r2SCAN+rVV10 predicts that monoclinic Na3LiHf2Te6 (sodium lithium hafnium telluride) in C2/m has a lithium electric field gradient (Vzz) of -0.013 ×10²¹ V/m², a quadrupole asymmetry parameter for lithium of 0.20, an absolute value of the nuclear quadrupole coupling constant of lithium of 0.013 MHz, a max. NQR freq. (Li) of 0.006 MHz, a hafnium electric field gradient (Vzz) of -2.54 ×10²¹ V/m² and a quadrupole asymmetry parameter for hafnium of 0.03.

r2SCAN+rVV10 predicts that monoclinic Na3Sc2PaTe6 (sodium scandium protactinium telluride) in C2/m has an occupied Te 5s band center relative to the Fermi level of -11.85 eV, a number of electrons in occupied 5p states per Te atom of 4.7 and an occupied Te 5p band center relative to the Fermi level of -3.45 eV.

r2SCAN meta-GGA predicts that orthorhombic Zr-Cu-Ga compound Zr4Cu3Ga in Pmm2 has a shear modulus G of 37.8 GPa, an E-modulus of 103 GPa, a negative ratio of transverse to axial strain of 0.36, a ρ of 7.25 g/cc, a bulk modulus (K) of 122 GPa and a universal anisotropy factor AU of 3.2.

r2SCAN meta-GGA predicts that tetragonal SrHfO3 (strontium hafnium oxide) in P4/mbm has a shortest Hf–O bond length of 2.08 Å and a shortest Sr–O bond length of 2.63 Å.